Within r²SCAN, rhombohedral Al₄BP₅ (R3m) is found to have a mean electron effective mass of 0.21 electron masses.
Lu2Ti2O7 (C2/m) was studied in GGA-PBEsol (remark: doubtful), where its mean electron effective mass equals 2.29 electron masses.
Within r²SCAN, monoclinic MgZn₄Se₄Te (Cm) is found to have a mean electron effective mass of 0.14 electron masses.
Within TASK, tetragonal BeMg₃Te₄ (I4̄2m) is found to have a mean electron effective mass of 0.38 electron masses.
Within r2SCAN+D4, tetragonal Li₂AlInSe₄ (I4̄) is found to have a mean electron effective mass of 0.30 electron masses.
Within optB88-vdW, MgCd3SeTe3 (Pm) is found to have a mean electron effective mass of 0.08 electron masses.
cubic Sr₂Sn (Fm3̄m) was studied in r²SCAN, where its mean electron effective mass equals 0.53 electron masses.
trigonal NaSrLaBr₆ (P3) was studied in HSE (remark: doubtful), where its mean electron effective mass equals 1.48 electron masses.